DFT results

DFT (r2SCAN) predicts that TaNiRuPt (No. 47) has a ⟨V_Bader⟩(Ta) of 12.1 Å3, a ⟨V_Bader⟩(Ni) of 11.2 Å3, a ⟨V_Bader⟩(Ru) of 15.2 Å3 and a ⟨V_Bader⟩(Pt) of 17.8 Å3.

r²SCAN+U predicts that Sr3Fe2ScO9 (No. 164) has a ⟨V_Bader⟩(Sr) of 15.5 Å3, a ⟨V_Bader⟩(Fe) of 6.5 Å3, a ⟨V_Bader⟩(Sc) of 7.8 Å3 and a ⟨V_Bader⟩(O) of 12.3 Å3.

DFT (r2SCAN) predicts that Ac2SF4 (No. 166) has a ⟨V_Bader⟩(Ac) of 21.1 Å3, a ⟨V_Bader⟩(S) of 31.0 Å3 and a ⟨V_Bader⟩(F) of 12.9 Å3.

DFT (r2SCAN) predicts that Y3Mg9Ag2 (No. 71) has a ⟨V_Bader⟩(Y) of 21.4 Å3, a ⟨V_Bader⟩(Mg) of 19.3 Å3 and a ⟨V_Bader⟩(Ag) of 44.7 Å3.

r²SCAN+rVV10 gives Ba10N5Cl4F (R-3m) a ⟨V_Bader⟩(Ba) of 27.2 Å3, a ⟨V_Bader⟩(N) of 21.1 Å3, a ⟨V_Bader⟩(Cl) of 32.8 Å3 and a ⟨V_Bader⟩(F) of 16.5 Å3.

DFT (r2SCAN) gives Ca6Al2NF (No. 225) a ⟨V_Bader⟩(Ca) of 15.5 Å3, a ⟨V_Bader⟩(Al) of 54.4 Å3, a ⟨V_Bader⟩(N) of 18.7 Å3 and a ⟨V_Bader⟩(F) of 15.1 Å3.

r²SCAN+U gives KSrCrF6 (No. 163) a ⟨V_Bader⟩(K) of 20.2 Å3, a ⟨V_Bader⟩(Sr) of 18.3 Å3, a ⟨V_Bader⟩(Cr) of 7.5 Å3 and a ⟨V_Bader⟩(F) of 17.3 Å3.

DFT (r2SCAN) predicts that Y2NiAg (No. 11) has a ⟨V_Bader⟩(Y) of 17.3 Å3, a ⟨V_Bader⟩(Ni) of 25.7 Å3 and a ⟨V_Bader⟩(Ag) of 28.9 Å3.

DFT (r2SCAN) gives BaAu6Si2 (No. 123) a ⟨V_Bader⟩(Ba) of 27.6 Å3, a ⟨V_Bader⟩(Au) of 26.4 Å3 and a ⟨V_Bader⟩(Si) of 11.5 Å3.

DFT (r2SCAN) gives ScZr3Ru4 (Pmmm) a ⟨V_Bader⟩(Sc) of 10.1 Å3, a ⟨V_Bader⟩(Zr) of 13.0 Å3 and a ⟨V_Bader⟩(Ru) of 21.9 Å3.

DFT (r2SCAN) predicts that Sr2Rh5As4 (Fmmm) has a ⟨V_Bader⟩(Sr) of 18.6 Å3, a ⟨V_Bader⟩(Rh) of 19.5 Å3 and a ⟨V_Bader⟩(As) of 18.9 Å3.

DFT (r2SCAN) gives Y4GaSe3 (No. 65) a ⟨V_Bader⟩(Y) of 16.4 Å3, a ⟨V_Bader⟩(Ga) of 33.9 Å3 and a ⟨V_Bader⟩(Se) of 32.4 Å3.

r²SCAN+rVV10 gives Sn3Sb4 (No. 166) a ⟨V_Bader⟩(Sn) of 26.6 Å3 and a ⟨V_Bader⟩(Sb) of 31.1 Å3.

DFT (r2SCAN) predicts that Sc2W4Si5 (No. 72) has a ⟨V_Bader⟩(Sc) of 10.3 Å3, a ⟨V_Bader⟩(W) of 16.9 Å3 and a ⟨V_Bader⟩(Si) of 15.8 Å3.

DFT (r2SCAN) gives SnGe (F-43m) a ⟨V_Bader⟩(Sn) of 29.3 Å3 and a ⟨V_Bader⟩(Ge) of 28.2 Å3.

DFT (r2SCAN) gives lithium metaniobate (No. 38) a ⟨V_Bader⟩(Li) of 3.8 Å3, a ⟨V_Bader⟩(Nb) of 9.2 Å3 and a ⟨V_Bader⟩(O) of 15.6 Å3.

DFT (r2SCAN) gives LiSiBO4 (No. 82) a ⟨V_Bader⟩(Li) of 3.2 Å3, a ⟨V_Bader⟩(Si) of 2.8 Å3, a ⟨V_Bader⟩(B) of 1.1 Å3 and a ⟨V_Bader⟩(O) of 14.7 Å3.

DFT (r2SCAN) gives Ba2Rh5B4 (Fmmm) a ⟨V_Bader⟩(Ba) of 21.8 Å3, a ⟨V_Bader⟩(Rh) of 17.0 Å3 and a ⟨V_Bader⟩(B) of 9.3 Å3.

r²SCAN+rVV10 gives C6H9N7O3 (No. 2) a ⟨V_Bader⟩(C) of 6.8 Å3, a ⟨V_Bader⟩(H) of 4.4 Å3, a ⟨V_Bader⟩(O) of 16.6 Å3 and a ⟨V_Bader⟩(N) of 13.4 Å3.

DFT (r2SCAN) gives Mg2RhAu5 (No. 55) a ⟨V_Bader⟩(Mg) of 5.4 Å3, a ⟨V_Bader⟩(Rh) of 18.5 Å3 and a ⟨V_Bader⟩(Au) of 20.6 Å3.

DFT (r2SCAN) predicts that NbSbO4 (No. 52) has a ⟨V_Bader⟩(Nb) of 9.1 Å3, a ⟨V_Bader⟩(Sb) of 19.0 Å3 and a ⟨V_Bader⟩(O) of 13.7 Å3.

r²SCAN+rVV10 predicts that zinc blende ZnTe has a ⟨V_Bader⟩(Zn) of 16.9 Å3 and a ⟨V_Bader⟩(Te) of 39.4 Å3.

DFT (r2SCAN) gives Y2Ni4GaSi3 (No. 115) a ⟨V_Bader⟩(Y) of 14.3 Å3, a ⟨V_Bader⟩(Ni) of 14.9 Å3, a ⟨V_Bader⟩(Ga) of 14.3 Å3 and a ⟨V_Bader⟩(Si) of 15.7 Å3.

DFT (r2SCAN) gives RuSbTe (No. 4) a ⟨V_Bader⟩(Ru) of 18.0 Å3, a ⟨V_Bader⟩(Sb) of 23.5 Å3 and a ⟨V_Bader⟩(Te) of 25.6 Å3.

r²SCAN+rVV10 predicts that BaCaCdBr6 (P-31c) has a ⟨V_Bader⟩(Ba) of 29.0 Å3, a ⟨V_Bader⟩(Ca) of 13.7 Å3, a ⟨V_Bader⟩(Cd) of 17.0 Å3 and a ⟨V_Bader⟩(Br) of 41.5 Å3.

DFT (r2SCAN) predicts that Ta2Nb4Ga3C3 (No. 15) has a ⟨V_Bader⟩(Ta) of 13.9 Å3, a ⟨V_Bader⟩(Nb) of 13.6 Å3, a ⟨V_Bader⟩(Ga) of 19.0 Å3 and a ⟨V_Bader⟩(C) of 11.1 Å3.

DFT (r2SCAN) gives CaLaSn2 (No. 38) a ⟨V_Bader⟩(Ca) of 16.1 Å3, a ⟨V_Bader⟩(La) of 27.0 Å3 and a ⟨V_Bader⟩(Sn) of 41.0 Å3.

r²SCAN+rVV10 predicts that FrLaHgS3 (Cmcm) has a ⟨V_Bader⟩(Fr) of 42.1 Å3, a ⟨V_Bader⟩(La) of 20.9 Å3, a ⟨V_Bader⟩(Hg) of 23.4 Å3 and a ⟨V_Bader⟩(S) of 33.0 Å3.

DFT (r2SCAN) predicts that NaCa2RhO4 (No. 65) has a ⟨V_Bader⟩(Na) of 8.2 Å3, a ⟨V_Bader⟩(Ca) of 11.0 Å3, a ⟨V_Bader⟩(Rh) of 13.2 Å3 and a ⟨V_Bader⟩(O) of 13.6 Å3.

r²SCAN+rVV10 gives Cs2TlCd2Br7 (No. 139) a ⟨V_Bader⟩(Cs) of 39.5 Å3, a ⟨V_Bader⟩(Tl) of 34.3 Å3, a ⟨V_Bader⟩(Cd) of 16.4 Å3 and a ⟨V_Bader⟩(Br) of 37.5 Å3.

r²SCAN+rVV10 gives LiAlPo2 (No. 122) a ⟨V_Bader⟩(Li) of 4.2 Å3, a ⟨V_Bader⟩(Al) of 10.6 Å3 and a ⟨V_Bader⟩(Po) of 57.7 Å3.

r²SCAN+U gives NaCr(CO3)2 (No. 148) a ⟨V_Bader⟩(Na) of 8.1 Å3, a ⟨V_Bader⟩(Cr) of 7.8 Å3, a ⟨V_Bader⟩(C) of 3.0 Å3 and a ⟨V_Bader⟩(O) of 13.3 Å3.